When ZnS0.375Te0.625/Hg0.625Zn0.375Se on InP(001) is calculated with HSE06+SOC, the ΔEc (Hg₀.₆₂₅Zn₀.₃₇₅Se relative to ZnS₀.₃₇₅Te₀.₆₂₅) is -1.528 eV, the ΔEv (ZnS₀.₃₇₅Te₀.₆₂₅ relative to Hg₀.₆₂₅Zn₀.₃₇₅Se) is 0.184 eV, the calculated band gap Eg of ZnS₀.₃₇₅Te₀.₆₂₅ is 1.851 eV and the calculated band gap Eg of Hg₀.₆₂₅Zn₀.₃₇₅Se is 0.507 eV. We ran a dielectric-dependent hybrid+SOC on the junction between β-(AlₓGa₁₋ₓ)₂O₃ (x = 0.25) and β-AlInₓGa₁₋ₓO₃ (x = 0.25), strained to β-AlIn₀.₂₅Ga₀.₇₅O₃ (2̄01) and found that its ΔEc (β-AlIn₀.₂₅Ga₀.₇₅O₃ relative to β-Al₀.₅Ga₁.₅O₃) is 0.302 eV, its calculated band gap Eg of β-Al₀.₅Ga₁.₅O₃ is 5.459 eV and its calculated band gap Eg of β-AlIn₀.₂₅Ga₀.₇₅O₃ is 5.769 eV. When the junction between GaAs and AlAs₀.₄₃₇₅P₀.₃₇₅Sb₀.₁₈₇₅, strained to GaAs (001) is calculated with HSE06+SOC, the ΔEc (AlAs₀.₄₃₇₅P₀.₃₇₅Sb₀.₁₈₇₅ relative to GaAs) is -0.028 eV, the ΔEv (GaAs relative to AlAs₀.₄₃₇₅P₀.₃₇₅Sb₀.₁₈₇₅) is 0.312 eV, the calculated band gap Eg of GaAs is 1.304 eV and the calculated band gap Eg of AlAs₀.₄₃₇₅P₀.₃₇₅Sb₀.₁₈₇₅ is 1.588 eV. When BaTiO3/KTa0.5Nb0.5O3 on SrTiO3(001) is calculated with a dielectric-dependent hybrid+SOC (remark: this method failed a lab check: barrier for electrons), the ΔEc (KTa₀.₅Nb₀.₅O₃ relative to BaTiO₃) is -0.316 eV. When the junction between InₓAl₁₋ₓSb (x = 0.0625) and In₀.₀₆₂₅Al₀.₅Ga₀.₄₃₇₅Sb, strained to AlSb (110) is calculated with HSE06+SOC, the ΔEc (In₀.₀₆₂₅Al₀.₅Ga₀.₄₃₇₅Sb relative to In₀.₀₆₂₅Al₀.₉₃₇₅Sb) is -0.126 eV, the ΔEv (In₀.₀₆₂₅Al₀.₉₃₇₅Sb relative to In₀.₀₆₂₅Al₀.₅Ga₀.₄₃₇₅Sb) is -0.185 eV, the calculated band gap Eg of In₀.₀₆₂₅Al₀.₉₃₇₅Sb is 1.478 eV and the calculated band gap Eg of In₀.₀₆₂₅Al₀.₅Ga₀.₄₃₇₅Sb is 1.167 eV. When the junction between CdS₁₋ₓSeₓ (x = 0.25) and Zn₀.₀₆₂₅Mg₀.₉₃₇₅S₀.₉₃₇₅Te₀.₀₆₂₅, strained to ZnS₀.₃₇₅Te₀.₆₂₅ (110) is calculated with HSE06+SOC, the ΔEc (Zn₀.₀₆₂₅Mg₀.₉₃₇₅S₀.₉₃₇₅Te₀.₀₆₂₅ relative to CdS₀.₇₅Se₀.₂₅) is 1.138 eV, the ΔEv (CdS₀.₇₅Se₀.₂₅ relative to Zn₀.₀₆₂₅Mg₀.₉₃₇₅S₀.₉₃₇₅Te₀.₀₆₂₅) is 0.336 eV, the calculated band gap Eg of CdS₀.₇₅Se₀.₂₅ is 1.836 eV and the calculated band gap Eg of Zn₀.₀₆₂₅Mg₀.₉₃₇₅S₀.₉₃₇₅Te₀.₀₆₂₅ is 3.309 eV. When LaScO3/CaZrO3 on LaSc0.25In0.75O3(001) is calculated with a dielectric-dependent hybrid+SOC (remark: this method failed a lab check: barrier for electrons), the ΔEc (CaZrO₃ relative to LaScO₃) is -0.585 eV. When the junction between MgS₀.₅₆₂₅Se₀.₁₈₇₅Te₀.₂₅ and HgₓMg₁₋ₓS (x = 0.6875), strained to InP (001) is calculated with HSE06+SOC, the ΔEc (Hg₀.₆₈₇₅Mg₀.₃₁₂₅S relative to MgS₀.₅₆₂₅Se₀.₁₈₇₅Te₀.₂₅) is -1.842 eV, the ΔEv (MgS₀.₅₆₂₅Se₀.₁₈₇₅Te₀.₂₅ relative to Hg₀.₆₈₇₅Mg₀.₃₁₂₅S) is 0.093 eV, the calculated band gap Eg of MgS₀.₅₆₂₅Se₀.₁₈₇₅Te₀.₂₅ is 3.049 eV and the calculated band gap Eg of Hg₀.₆₈₇₅Mg₀.₃₁₂₅S is 1.300 eV. When the junction between KₓAg₁₋ₓTaO₃ (x = 0.5) and SrZrO₃, strained to KTaO₃ (001) is calculated with a dielectric-dependent hybrid+SOC (remark: this method failed a lab check: barrier for electrons), the ΔEc (SrZrO₃ relative to K₀.₅Ag₀.₅TaO₃) is 1.723 eV. We ran a dielectric-dependent hybrid+SOC on β-Al0.75Ga1.25O3/β-Al1.25In0.25Ga0.5O3 on β-Ga2O3(001) and found that its ΔEc (β-Al₁.₂₅In₀.₂₅Ga₀.₅O₃ relative to β-Al₀.₇₅Ga₁.₂₅O₃) is 0.015 eV, its calculated band gap Eg of β-Al₀.₇₅Ga₁.₂₅O₃ is 5.714 eV and its calculated band gap Eg of β-Al₁.₂₅In₀.₂₅Ga₀.₅O₃ is 5.923 eV. When the junction between BaZrO₃ and SrZrO₃, strained to BaZrO₃ (001) is calculated with a dielectric-dependent hybrid+SOC (remark: this method failed a lab check: barrier for electrons), the ΔEc (SrZrO₃ relative to BaZrO₃) is 0.424 eV. We ran HSE06+SOC on Al0.5625Ga0.4375Sb/InAs on InAs(001) and found that its ΔEc (InAs relative to Al₀.₅₆₂₅Ga₀.₄₃₇₅Sb) is -1.322 eV, its ΔEv (Al₀.₅₆₂₅Ga₀.₄₃₇₅Sb relative to InAs) is 0.398 eV, its calculated band gap Eg of Al₀.₅₆₂₅Ga₀.₄₃₇₅Sb is 1.224 eV and its calculated band gap Eg of InAs is 0.300 eV. When the junction between InAs and InAs₁₋ₓPₓ (x = 0.875), strained to InP (110) is calculated with HSE06+SOC, the ΔEc (InAs₀.₁₂₅P₀.₈₇₅ relative to InAs) is 0.341 eV, the ΔEv (InAs relative to InAs₀.₁₂₅P₀.₈₇₅) is 0.528 eV, the calculated band gap Eg of InAs is 0.375 eV and the calculated band gap Eg of InAs₀.₁₂₅P₀.₈₇₅ is 1.244 eV. When GaAs0.8125P0.1875/AlAs0.75P0.25 on GaAs(001) is calculated with HSE06+SOC, the ΔEc (AlAs₀.₇₅P₀.₂₅ relative to GaAs₀.₈₁₂₅P₀.₁₈₇₅) is -0.125 eV, the ΔEv (GaAs₀.₈₁₂₅P₀.₁₈₇₅ relative to AlAs₀.₇₅P₀.₂₅) is 0.606 eV, the calculated band gap Eg of GaAs₀.₈₁₂₅P₀.₁₈₇₅ is 1.459 eV and the calculated band gap Eg of AlAs₀.₇₅P₀.₂₅ is 1.941 eV. We ran HSE06+SOC on the junction between InₓAl₁₋ₓAs (x = 0.5625) and In₀.₆₈₇₅Al₀.₁₈₇₅Ga₀.₁₂₅As₀.₁₂₅P₀.₈₇₅, strained to In₀.₅₆₂₅Al₀.₄₃₇₅As (001) and found that its ΔEc (In₀.₆₈₇₅Al₀.₁₈₇₅Ga₀.₁₂₅As₀.₁₂₅P₀.₈₇₅ relative to In₀.₅₆₂₅Al₀.₄₃₇₅As) is 0.058 eV, its ΔEv (In₀.₅₆₂₅Al₀.₄₃₇₅As relative to In₀.₆₈₇₅Al₀.₁₈₇₅Ga₀.₁₂₅As₀.₁₂₅P₀.₈₇₅) is 0.148 eV, its calculated band gap Eg of In₀.₅₆₂₅Al₀.₄₃₇₅As is 1.286 eV and its calculated band gap Eg of In₀.₆₈₇₅Al₀.₁₈₇₅Ga₀.₁₂₅As₀.₁₂₅P₀.₈₇₅ is 1.493 eV. When the junction between InₓGa₁₋ₓAs (x = 0.25) and InP, strained to InP (110) is calculated with HSE06+SOC, the ΔEc (InP relative to In₀.₂₅Ga₀.₇₅As) is 0.329 eV, the ΔEv (In₀.₂₅Ga₀.₇₅As relative to InP) is 0.523 eV, the calculated band gap Eg of In₀.₂₅Ga₀.₇₅As is 0.532 eV and the calculated band gap Eg of InP is 1.384 eV. We ran HSE06+SOC on the junction between InₓAl₁₋ₓP (x = 0.625) and AlₓGa₁₋ₓAs (x = 0.1875), strained to GaAs (001) and found that its ΔEc (Al₀.₁₈₇₅Ga₀.₈₁₂₅As relative to In₀.₆₂₅Al₀.₃₇₅P) is -0.145 eV, its ΔEv (In₀.₆₂₅Al₀.₃₇₅P relative to Al₀.₁₈₇₅Ga₀.₈₁₂₅As) is -0.506 eV, its calculated band gap Eg of In₀.₆₂₅Al₀.₃₇₅P is 2.185 eV and its calculated band gap Eg of Al₀.₁₈₇₅Ga₀.₈₁₂₅As is 1.534 eV. When LaAl0.25Sc0.75O3/Sr0.5Pb0.5HfO3 on Sr0.5Pb0.5HfO3(001) is calculated with a dielectric-dependent hybrid+SOC (remark: this method failed a lab check: barrier for electrons), the ΔEc (Sr₀.₅Pb₀.₅HfO₃ relative to LaAl₀.₂₅Sc₀.₇₅O₃) is -1.194 eV. When the junction between HgₓCd₁₋ₓS (x = 0.0625) and InP, strained to GaP₀.₃₇₅Sb₀.₆₂₅ (110) is calculated with HSE06+SOC (remark: this method failed a lab check: barrier for electrons), the ΔEc (InP relative to Hg₀.₀₆₂₅Cd₀.₉₃₇₅S) is 0.285 eV. We ran a dielectric-dependent hybrid+SOC on YAl0.25In0.75O3/PbHfO3 on BaHf0.5Ge0.5O3(001) (remark: this method failed a lab check: barrier for electrons) and found that its ΔEc (PbHfO₃ relative to YAl₀.₂₅In₀.₇₅O₃) is -0.895 eV. We ran HSE06+SOC on the junction between AlₓGa₁₋ₓSb (x = 0.75) and InAs₁₋ₓSbₓ (x = 0.625), strained to In₀.₃₁₂₅Al₀.₆₈₇₅Sb (001) (remark: a layer has next to no gap) and found that its ΔEc (InAs₀.₃₇₅Sb₀.₆₂₅ relative to Al₀.₇₅Ga₀.₂₅Sb) is -1.024 eV, its ΔEv (Al₀.₇₅Ga₀.₂₅Sb relative to InAs₀.₃₇₅Sb₀.₆₂₅) is -0.167 eV, its calculated band gap Eg of Al₀.₇₅Ga₀.₂₅Sb is 1.167 eV and its calculated band gap Eg of InAs₀.₃₇₅Sb₀.₆₂₅ is -0.024 eV. We ran a dielectric-dependent hybrid+SOC on the junction between β-AlInₓGa₁₋ₓO₃ (x = 0.5) and β-AlGaO₃, strained to β-Ga₂O₃ (001) and found that its ΔEc (β-AlGaO₃ relative to β-AlIn₀.₅Ga₀.₅O₃) is 0.730 eV, its calculated band gap Eg of β-AlIn₀.₅Ga₀.₅O₃ is 5.142 eV and its calculated band gap Eg of β-AlGaO₃ is 6.044 eV. We ran HSE06+SOC on the junction between InₓGa₁₋ₓSb (x = 0.5625) and In₀.₉₃₇₅Ga₀.₀₆₂₅As₀.₂₅Sb₀.₇₅, strained to InP₀.₃₇₅Sb₀.₆₂₅ (110) (remark: a layer has next to no gap) and found that its ΔEc (In₀.₉₃₇₅Ga₀.₀₆₂₅As₀.₂₅Sb₀.₇₅ relative to In₀.₅₆₂₅Ga₀.₄₃₇₅Sb) is -0.238 eV and its calculated band gap Eg of In₀.₅₆₂₅Ga₀.₄₃₇₅Sb is 0.206 eV. When the junction between Si₁₋ₓGeₓ (x = 0.875) and Si, strained to Si (001) is calculated with HSE06+SOC, the ΔEc (Si relative to Si₀.₁₂₅Ge₀.₈₇₅) is -0.329 eV, the ΔEv (Si₀.₁₂₅Ge₀.₈₇₅ relative to Si) is 0.918 eV, the calculated band gap Eg of Si₀.₁₂₅Ge₀.₈₇₅ is 0.534 eV and the calculated band gap Eg of Si is 1.123 eV. When the junction between PbTiO₃ and SrSnO₃, strained to SrSnO₃ (001) is calculated with a dielectric-dependent hybrid+SOC (remark: this method failed a lab check: barrier for electrons), the ΔEc (SrSnO₃ relative to PbTiO₃) is 0.177 eV. We ran a dielectric-dependent hybrid+SOC on SrZr0.75Ti0.25O3/PbHfO3 on LaInO3(001) (remark: this method failed a lab check: barrier for electrons) and found that its ΔEc (PbHfO₃ relative to SrZr₀.₇₅Ti₀.₂₅O₃) is -0.371 eV. We ran HSE06+SOC on the junction between AlₓGa₁₋ₓN (x = 0.75) and AlₓGa₁₋ₓN (x = 0.9375), strained to Al₀.₉₃₇₅Ga₀.₀₆₂₅N (0001) and found that its ΔEc (Al₀.₉₃₇₅Ga₀.₀₆₂₅N relative to Al₀.₇₅Ga₀.₂₅N) is 0.317 eV, its calculated band gap Eg of Al₀.₇₅Ga₀.₂₅N is 5.013 eV and its calculated band gap Eg of Al₀.₉₃₇₅Ga₀.₀₆₂₅N is 5.440 eV. We ran HSE06+SOC on Ge/In0.4375Ga0.5625As0.125P0.875 on Ge(110) (remark: this method failed a lab check: barrier for electrons) and found that its ΔEc (In₀.₄₃₇₅Ga₀.₅₆₂₅As₀.₁₂₅P₀.₈₇₅ relative to Ge) is 0.178 eV. When the junction between BaₓPb₁₋ₓSnO₃ (x = 0.5) and LaLuO₃, strained to Ba₀.₅Pb₀.₅SnO₃ (001) is calculated with a dielectric-dependent hybrid+SOC (remark: this method failed a lab check: barrier for electrons), the ΔEc (LaLuO₃ relative to Ba₀.₅Pb₀.₅SnO₃) is 4.005 eV. When the junction between AlₓGa₁₋ₓP (x = 0.1875) and Al₀.₄₃₇₅Ga₀.₅₆₂₅As₀.₄₃₇₅P₀.₅₆₂₅, strained to GaAs₀.₁₂₅P₀.₈₇₅ (001) is calculated with HSE06+SOC, the ΔEc (Al₀.₄₃₇₅Ga₀.₅₆₂₅As₀.₄₃₇₅P₀.₅₆₂₅ relative to Al₀.₁₈₇₅Ga₀.₈₁₂₅P) is -0.122 eV, the ΔEv (Al₀.₁₈₇₅Ga₀.₈₁₂₅P relative to Al₀.₄₃₇₅Ga₀.₅₆₂₅As₀.₄₃₇₅P₀.₅₆₂₅) is -0.175 eV, the calculated band gap Eg of Al₀.₁₈₇₅Ga₀.₈₁₂₅P is 2.210 eV and the calculated band gap Eg of Al₀.₄₃₇₅Ga₀.₅₆₂₅As₀.₄₃₇₅P₀.₅₆₂₅ is 1.912 eV. We ran a dielectric-dependent hybrid+SOC on YAl0.5Lu0.5O3/KNbO3 on KNbO3(001) (remark: this method failed a lab check: barrier for electrons) and found that its ΔEc (KNbO₃ relative to YAl₀.₅Lu₀.₅O₃) is -3.747 eV. We ran a dielectric-dependent hybrid+SOC on PbHfO3/BaZrO3 on PbZrO3(001) (remark: this method failed a lab check: barrier for electrons) and found that its ΔEc (BaZrO₃ relative to PbHfO₃) is 0.917 eV.